* hafnium zirconium titanium nitride HfZr6TiN8 (space group P2/m), uniaxial strain ε = +3% along [010]: r2SCAN density of states within about 0.4 eV of the Fermi level 0.338 states/eV per atom, energy relative to the unstrained cell 11.53 meV/atom, uniaxial stress, positive in tension 10.35 GPa
* CoAs (cobalt arsenide) (space group Cmc2_1): r2SCAN density of states within about 0.4 eV of the Fermi level 0.588 states/eV per atom
* W2Ta2Se5Te3 (space group P3m1), biaxially strained by +4.5% in the (0001) plane: rev-vdW-DF2 (remark: doubtful: the average over energy may be far from the value at the Fermi level itself, and can even change the other way) density of states within about 0.4 eV of the Fermi level 0.391 states/eV per atom
* ordered FeSn0.25Ge1.75 (space group Amm2), biaxially strained by +2% in the (100) plane: PBE density of states within about 0.4 eV of the Fermi level 0.519 states/eV per atom, spin polarisation near the Fermi level -21.34 %, largest spin moment on one atom 1.378 μB